Crystal, Space group, System, Theory, Computed energy gap [eV]
Cl3 Cs1 Ga1 (010) surface, #2, 19.9 Å thick film, hybrid DFT (HSE06), 5.03